First-principles data

According to r2SCAN, an O atom (bonded to 4 In; 2.93 Å from the defect) at an O vacancy (charge +2; the missing O was bonded to 2 In, 1 Ga and 1 Zn; nearest metals Ga at 1.7 Å, Zn at 2.1 Å, In at 2.4 Å, In at 2.5 Å and In at 3.5 Å) in amorphous indium gallium zinc oxide with an atomic ratio of In:Ga:Zn = 2:3:1 (remark: such values missed their lab check; a learned potential made the glass; includes a lasting rearrangement of the glass) has a ¹⁷O C_Q of 2.60 MHz and an electric-field-gradient (EFG) asymmetry η of 0.83.